Computed values

Pt_2 cluster on monolayer WSe$_2$, unreacted with the surface by HSE06+D3(BJ)//r2SCAN+rVV10 (remark: the same calculation in r2SCAN+rVV10 missed its lab check; the flat form isn't level) => energy of the heaped or upright form less the flat-lying form 0.61 eV
α-alumina, zirconium substitutional on aluminum (Zr$_{Al}$) by r2SCAN with HSE06 band edges (remark: such peaks were too low in GaN; this method missed its lab check on levels) => luminescence peak if a centre of charge 0 captures a hole radiatively 5.09 eV
bare W(100), one impact of a neutral 15 eV He atom, incident along the normal, on a line that passes 0.35 Å from W 1.5 Å below the top and 1.87 Å from W 3.1 Å below the top, slab at 0 K, depths below the host's highest atom, negative above it by r2SCAN molecular dynamics (remark: one trajectory, not a mean) => kinetic energy of the projectile at t = 17.8 fs 8.89 eV, kinetic energy of the projectile at t = 24.7 fs 12.17 eV, kinetic energy of the projectile at t = 27.4 fs 12.94 eV, kinetic energy of the projectile at t = 30 fs 13.26 eV, kinetic energy of the projectile at t = 35.1 fs 13.47 eV
Sn$_4$As$_3$ [R$\bar{3}$m, no. 166], r2SCAN structure by r2SCAN + spin-orbit coupling + Boltzmann transport with a constant mean free path (remark: not checked against measurements; without dispersion, so weakly bound layers or chains may lie too far apart) => Δρ$_⊥$/ρ$_0$ (orbital, averaged over three axes, Bλ = 100 T·nm) 4.7 %, Δρ$_⊥$/ρ$_0$ (orbital, averaged over three axes, Bλ = 1000 T·nm) 96 %, longitudinal orbital MR ratio [ρ(B) − ρ(0)]/ρ(0) at Bℓ = 100 T nm, three-axis mean 2.5 %, longitudinal orbital MR ratio [ρ(B) − ρ(0)]/ρ(0) at Bℓ = 1000 T nm, three-axis mean 48 %
Pca21-phase ZrO$_2$ doped with 6.25% Al and 3.12% Ge (cation-site basis) and containing 1.56% compensating O vacancies (O-site basis), stress-free, one quasi-random Zr29Al2GeO63 cell, single domain, axis 1 the long one and 3 along the polarization as counted from fluorite by GGA-PBEsol (remark: not checked against measurements; the polar phase is strongly distorted) => elastic stiffness C$_{11}$ 290 GPa, elastic stiffness C$_{22}$ 369 GPa, elastic stiffness C$_{33}$ 380 GPa, elastic stiffness C$_{23}$ 132 GPa, elastic stiffness C$_{13}$ 96 GPa, elastic stiffness C$_{12}$ 120 GPa
wurtzite cadmium selenide, interstitial carbon (C$_{i}$), with the pure elements as reservoirs by rev-vdW-DF2 with HSE06 band edges (remark: a lower state may be missing; not checked against measurements) => formation energy ΔE$_f$ with the Fermi level at the center of the bandgap 4.92 eV, lowest-formation-energy charge state at midgap 1 e
complex formation in water (C$_6$H$_8$N$_3$O$_2$⁻ + [Ru(H$_2$O)$_6$]³⁺ ⇌ [Ru(C$_6$H$_8$N$_3$O$_2$)(H$_2$O)$_3$]²⁺ + 3 H$_2$O), ligand, in any protonation state: L-histidinate by r2SCAN-D4/SMD//B3LYP-D4 with 12 explicit outer waters (remark: the same calculation in ωB97M-V/SMD missed its lab check; the method's mean absolute error on like measurements is 1.9 log units) => common logarithm of the equilibrium binding constant at 25 °C 26.1
perovskite phase of CaTiO$_3$, (111) film at -2% biaxial strain, space group P21/c by r2SCAN+rVV10 (remark: not checked against measurements) => Ti-site ECoN 6, Δr$_{max}$(Ti) from the ideal site 0.00 angstrom, Δr$_{max}$(O) from the ideal site 0.46 angstrom
reaction Ru(acac)2(CO)* → Ru(acac)(CO)* + acac* on Al-terminated RuAl(100), acac: acetylacetonate by harmonic transition-state theory on rev-vdW-DF2 (remark: this method missed its lab check on barriers; no saddle was found on the path) => base-10 logarithm of the forward reaction rate constant in s⁻¹ at 200 °C 8.9, base-10 logarithm of the forward reaction rate constant in s⁻¹ at 300 °C 9.6, base-10 logarithm of the forward reaction rate constant in s⁻¹ at 400 °C 10.1, log10 of the reverse rate constant in s⁻¹ at 300 °C, per site at unit coverages 7.8
first transition state in the aqueous cleavage of the Si-H bond of SiH(GeH3)F-H (a cluster model of SiGe) by HF, 3 further explicit waters, etchant at 1 mol/L, associative path; at this point: Si-F forms by ωB97M-V/SMD//B3LYP-D4 => Wiberg bond order between the central Si and the leaving H 0.92, q$_{IAO}$(central Si) 0.95 e, leaving-hydrogen IAO charge -0.17 e, Wiberg bond index of the forming Si–F bond 0.15
STHs (O-O peroxide defect, q = +2) in a-In-Ga-O (In/Ga = 2/1), charge +2, as a peroxide ion, with O bonded to In at 2.18 Å, In at 2.18 Å, and O bonded to Ga at 1.90 Å, In at 2.26 Å by r²SCAN (remark: a learned potential made the glass) => oxygen–oxygen bond length 1.474 angstrom, highest harmonic frequency from a partial Hessian of the defect atoms only 891 cm⁻¹, mean q$_{Bader}$ of that O -0.70 e
an As dangling bond (backed by one As, one Ga and one In) with O in place of the As near the interface of Al2O3 on As-terminated In0.5Ga0.5As(001), 0.9 Å into the In0.5Ga0.5As from interface 1, the upper As-terminated (001) face of In0.5Ga0.5As against Al2O3 by HSE (remark: one site in one model) => net spin moment, q = +1 1 μB, shortest interatomic distance from the O atom to a bonded neighbour, As, charge state +1 1.74 angstrom, IAO charge of the O atom, charge state +1 -0.79 e, peak single-atom spin from Hirshfeld population analysis, on As, in the +1 charge state 0.54 μB
undoped tetragonal ZrO$_2$ (P42/nmc) with charge-uncompensated vacancies on 4.69% of O sites, stress-free, Zr32O61 cell by GGA-PBEsol (remark: the same calculation in r2SCAN+rVV10 missed its lab check) => relative energy with respect to the ferroelectric Pca2_1 phase 15.7 meV per formula unit
aqueous-phase [Al(HO$_2$)$_3$(H$_2$O)$_3$], octahedral, singlet, ligand bound by 3 O, protonated at O ×3; ligand, in any protonation state: peroxide by ωB97M-V/SMD//B3LYP-D4 with no outer waters => IAO partial charge of Al 1.42 e, mean intrinsic atomic orbital (IAO) charge per HO$_2$ ligand -0.64 e, mean IAO fragment charge per aquo ligand 0.16 e, most positive IAO partial charge among the hydrogen atoms 0.441 e
a single Ru adatom at a close-packed step of Ta(110) by RPBE => step attachment energy at the ascending step edge, relative to the terrace (negative if bound to the step) -0.624 eV
Ge-Ge oxidation in Ge(GeH$_3$)(SiH$_3$)(OH)-GeH$_3$ (SiGe model cluster) by H$_2$O$_2$(aq), 3 further explicit waters, etchant at 1 mol/L, an alternative to the lowest path found, one-step oxidation by r2SCAN-D4/SMD//B3LYP-D4 (remark: this method missed its lab check; ωB97M-V's barriers for Ge and SiGe are far above those from measured etch rates) => Gibbs energy of activation at 25 °C taken as the largest increase from the reactants or any preceding minimum 91.5 kJ mol⁻¹
CO$_2$/Ru(10$\bar{1}$5) adsorption system by rev-vdW-DF2 => zero-point energy change on adsorption (ΔZPE) -0.02 eV, Bader charge on the adsorbate (net) -0.96 e, ΔWF on adsorption, 1.35 nm² per adsorbate 0.17 eV, ω$_{max}$ of the adsorbate (harmonic) 1331 cm⁻¹
dissociation of adsorbed PtI into Pt and I adatoms on Si-terminated PtSi(011) (lattice constants b < a < c) by optB88-vdW//rev-vdW-DF2 (remark: the same calculation in rev-vdW-DF2 missed its lab check) => reaction barrier measured from the adsorbed reactant 0.24 eV
normal O site near the interface of an amorphous Al$_2$O$_3$ film on amorphous In$_3$GaZn$_2$O$_8$, 2.3 Å into the amorphous In3GaZn2O8 from interface 1, total charge +1, reaction: O-H → H on another O, sought towards the channel's middle by r2SCAN + harmonic transition-state theory (remark: one path at one site in one model; the reactants have a lower arrangement; only H's modes are counted, with one too many at the saddle; no tunnelling; not checked against measurements) => forward H/D kinetic isotope effect at 125 °C 1.5, forward H/D kinetic isotope effect at 400 °C 1.3
a-HfO$_2$ with OH coverage of 6.7 nm⁻², Cl atom (in Cl2HHfO; bonded to Hf; one of 2 alike) of the adsorbed product of the step O-HfCl3* + H2O → O-HfCl2(OH)* + HCl (earlier: HfCl4 binds at O-H and loses Cl as HCl), coverage 0.84 per nm² by r2SCAN+rVV10 (remark: one small patch, and a learned potential made the glass; the product may have lower forms) => length of the Cl–Hf bond 2.37 angstrom, height above the topmost non-hydrogen atom of the adsorbate-free surface 2.1 angstrom
H-terminated Ge(001)-(2×1), reaction SiCl2(g) + H* → SiHCl2* (insertion in a surface bond) at a surface Ge atom, 2.56 nm² cell by ωB97M-V//r2SCAN+rVV10 (remark: not checked against measurements) => E$_{ads}$ of the unreacted molecule (negative = bound) -0.58 eV, reaction energy from separated reactants to product -2.00 eV
Au on Ti's site in amorphous TiSi, mean over sites by PBEsol on r2SCAN geometries (remark: not checked against measurements; a learned potential made the glass) => formation energy of the substitutional atom, bulk Au and Ti references 1.26 eV
a-Si$_3$N$_4$, reaction Si-N + H2S → Si-SH + H-N of one molecule with one Si-N bond, at one 1.82 Å bond picked for a low transition state, with the attacked Si bonded to 4 N, and the leaving N to 3 Si at angles of 90° and 134° to the bond by r2SCAN on r2SCAN+rVV10 geometries (remark: not checked against measurements; a learned potential made the glass; other bonds change too; the molecule is no longer intact at the start) => pre-reaction complex (PRC) formation energy from the free gas molecule and the empty glass host 3.31 eV
zinc-blende SiGe [F-43m], B on Ge's site next to a vacancy of Si, an ordered alloy, charge -1, spin 1, about C3v symmetry, nucleus: Ge with 4 Si at 2.40 to 2.42 Å, 4.09 Å from the atom with the most spin, mean of 6 alike by PBEsol on HSE06 geometries (remark: the ground state is unsure; the isotropic part lacks core polarization) => ⁷³Ge isotropic HF parameter a -4.16 MHz, ⁷³Ge anisotropic hf coupling A$_{aniso}$ (A∥ = A$_{iso}$ + 2A_aniso) -0.84 MHz
Mo(CO)5* → Mo(CO)4* + CO* on the Si-terminated (10-11) surface of hexagonal MoSi2 by harmonic transition-state theory on optB88-vdW//rev-vdW-DF2 (remark: the same calculation in rev-vdW-DF2 missed its lab check on barriers; the surface itself rearranges) => base-10 logarithm of the forward reaction rate constant in s⁻¹ at 200 °C 9.8, base-10 logarithm of the forward reaction rate constant in s⁻¹ at 300 °C 10.4, base-10 logarithm of the forward reaction rate constant in s⁻¹ at 400 °C 10.9
TaF$_5$ adsorbed on H-terminated Si(100)-(2×1) with one H per dimer atom, coverage 0.85 per nm², intact by r2SCAN+rVV10 (remark: not checked against measurements; counts from the monomer, though the vapour can be largely dimers) => adsorption energy (negative if bound) -0.59 eV
rutile tin dioxide [P4$_2$/mnm, no. 136], aluminum substitutional on tin adjacent to an antimony substitutional on tin (Al$_{Sn}$–Sb$_{Sn}$), charge 0 by r²SCAN => O Bader charge (mean of 2 atoms, 1.2 Å from defect centre) -1.34 e, O Bader charge (mean of 2 atoms, 2.5 Å from defect centre) -1.36 e, O Bader charge (mean of 2 atoms, 2.6 Å from defect centre) -1.28 e, O Bader charge (mean of 2 atoms, 3.3 Å from defect centre) -1.37 e, O Bader charge (mean of 2 atoms, 3.4 Å from defect centre) -1.27 e, O Bader charge (mean of 2 atoms, 4.0 Å from defect centre) -1.29 e
bare (111) face of copper, dichlorobis(cyclopentadienyl)hafnium adsorbed on a full inhibitor layer of acetylacetone (enol) (bound by Hacac → C5H7O2* + ½ H2; 2.7 per nm²), less one molecule per cell,, 1.48 nm² cell, gas at 10 Pa by transition-state theory on r2SCAN+rVV10 (remark: not checked against measurements; the inhibitors move aside, over an unknown barrier; with estimated vibrations) => log10 of the equilibrium fractional coverage of the molecular (non-dissociated) precursor state at 250 °C, ignoring its reactions -4.7
polar orthorhombic (Pca21) Hf0.5Zr0.5O2 with Al on 6.25% of the cation sites, Ga on 6.25% of the cation sites and compensating vacancies on 3.12% of the O sites, stress-free, one quasi-random Hf14Zr14Al2Ga2O62 cell, uniform polarization reversal with oxygen crossing the cation planes, through Pbcm by r2SCAN+rVV10 (remark: the polar phase is strongly distorted; includes an atom's hop to another site) => V‡ per cation site 32.50 Å³, theoretical electronic band gap (at the transition state) 4.1 eV
gas-phase dissociative ionization e⁻ + GeCl3(OSiMe3) → GeCl3 + OSiMe3⁺ (rearranged) + 2 e⁻ by r2SCAN-D4//ωB97X-D3(BJ) (remark: not checked against measurements) => thermochemical threshold at 0 K 10.28 eV
bare (110) face of molybdenum, (diisopropylamino)silane adsorbed, 1.12 nm² cell by optB88-vdW//r2SCAN+rVV10 (remark: not checked against measurements) => molecular adsorption energy (negative if bound) -2.79 eV
SiMe3(NMe2) adsorbed on hydroxylated wurtzite ZnO(10-10), with 3.0 terminal OH, 3.0 bridging OH and 3.0 H2O per nm², coverage 0.75 per nm², intact by rev-vdW-DF2//r2SCAN+rVV10 (remark: not checked against measurements) => adsorption energy (negative if bound) -0.67 eV